Simulation summary

NaClO4·2H2O (P-1) was studied in r2SCAN+rVV10 (remark: without LO-TO splitting), where its ω_max(Γ) equals 3753 cm-1.
RbIO3 (#160) was studied in r2SCAN (remark: without LO-TO splitting), where its ω_max(Γ) equals 754 cm-1.
Ca(OH)Cl (P63mc) was studied in r2SCAN (remark: without LO-TO splitting), where its ω_max(Γ) equals 3753 cm-1.
LaGa2 (#191) was studied in r2SCAN (remark: without LO-TO splitting), where its ω_max(Γ) equals 246 cm-1.
Sr6ZnNb2O12 (#12) was studied in r2SCAN (remark: has imaginary modes; without LO-TO splitting), where its ω_max(Γ) equals 847 cm-1.
KCuThS3 (#63) was studied in r2SCAN (remark: without LO-TO splitting), where its ω_max(Γ) equals 334 cm-1.
Within r2SCAN+U, Co2V2O7 (#14) (remark: without LO-TO splitting) is found to have an ω_max(Γ) of 956 cm-1.
BaMgTaN3 (#63) was studied in r2SCAN (remark: without LO-TO splitting), where its ω_max(Γ) equals 817 cm-1.
CsMoO2F3 (#74) was studied in r2SCAN (remark: has imaginary modes; without LO-TO splitting), where its ω_max(Γ) equals 1010 cm-1.
Within r2SCAN+rVV10, K2VAs2 (#72) (remark: without LO-TO splitting) is found to have an ω_max(Γ) of 354 cm-1.
Ag2BeSnSe4 (#121) was studied in r2SCAN+rVV10 (remark: without LO-TO splitting), where its ω_max(Γ) equals 498 cm-1.
Within r2SCAN, Ca2SiO4 (#11) (remark: has imaginary modes; without LO-TO splitting) is found to have an ω_max(Γ) of 943 cm-1.
VMnAs (#129) was studied in r2SCAN (remark: without LO-TO splitting), where its ω_max(Γ) equals 320 cm-1.
Within PBEsol+U, Y2ZnRhO6 (P21/c) (remark: without LO-TO splitting) is found to have an ω_max(Γ) of 631 cm-1.
BaZr(BO3)2 (#167) was studied in r2SCAN (remark: without LO-TO splitting), where its ω_max(Γ) equals 1253 cm-1.
BiIrO4 (P21/c) was studied in r2SCAN (remark: without LO-TO splitting), where its ω_max(Γ) equals 674 cm-1.